DFT results

SrAgTeF (P4/nmm) | DFT (r2SCAN) | effective mass of holes in the a–b plane: 0.46 mₑ
Cs3RbCd2Sn2 (Pm) | DFT (r2SCAN) | hole effective mass along a direction 5° from [101̄]: 1.2 mₑ | hole effective mass along a direction 3° from [101]: 2.9 mₑ | hole effective mass along the b axis: 2.9 mₑ
Cm₄VO₄Se₄ (#12) | DFT (r2SCAN) | hole effective mass at 6° from the normal to the bc plane: 1.3 mₑ | hole effective mass along the b axis: 1.6 mₑ | m_h* (6° from c): 15 mₑ
As₂S₅ (#15) | r2SCAN+rVV10 | hole effective mass along the c axis: 0.47 mₑ | hole effective mass along the b axis: 3.1 mₑ | effective hole mass m_h along the reciprocal axis a*: 12 mₑ
Cs₂Mg₃S₄ (#72) | r2SCAN+rVV10 | hole effective mass along the c axis: 1.8 mₑ | hole effective mass along the b axis: 3.4 mₑ | m_h* (∥ a): 4.2 mₑ
Rb₂TcOCl₅ (#107) | r2SCAN+rVV10 | effective mass of holes in the a–b plane: 1.9 mₑ
Li₃Ti₃VO₈ (#12) | r2SCAN+U | effective hole mass along a direction 6° from the a axis: 2.1 mₑ | hole effective mass along the b axis: 4.6 mₑ | hole effective mass m_h* at 6° from the (001) normal: 7.1 mₑ
Zr₂OsPtSb₂ (#122) | DFT (r2SCAN) | effective mass of holes in the a–b plane: 0.93 mₑ | hole effective mass along the c axis: 3.8 mₑ
low-pressure Mg₃BN₃ | DFT (r2SCAN) | effective mass of holes in the a–b plane: 2.2 mₑ
SeOF₂ (#4) | r2SCAN+rVV10 | effective hole mass along a direction 16° from the a axis: 5.0 mₑ | hole effective mass along the b axis: 5.0 mₑ | hole effective mass m_h* at 16° from the (001) normal: 14 mₑ
Ca2Nb2O7 (C2/m) | DFT (r2SCAN) | m_h* (4° from c): 2.3 mₑ | hole effective mass at 4° from the normal to the bc plane: 3.2 mₑ | hole effective mass along the b axis: 5.6 mₑ
ordered K₀.₅Li₀.₅GaBr₄ (#148) | r2SCAN+rVV10 | effective mass of holes in the a–b plane: 5.1 mₑ | hole effective mass along the c axis: 6.8 mₑ
C₁₄H₂₀CoN₁₈S₂ (#2) | r2SCAN+rVV10 | hole effective mass along [11̄1]: 5.1 mₑ
SrGa₂As₂ (#10) | DFT (r2SCAN) | effective hole mass along a direction 6° from the a axis: 0.18 mₑ | hole effective mass along the b axis: 0.65 mₑ | hole effective mass m_h* at 6° from the (001) normal: 1.8 mₑ
Tl₃IBr₂ (#164) | r2SCAN+rVV10 | effective mass of holes in the a–b plane: 0.41 mₑ | hole effective mass along the c axis: 0.44 mₑ
K₅AgI₄ (#139) | r2SCAN+rVV10 | effective mass of holes in the a–b plane: 1.9 mₑ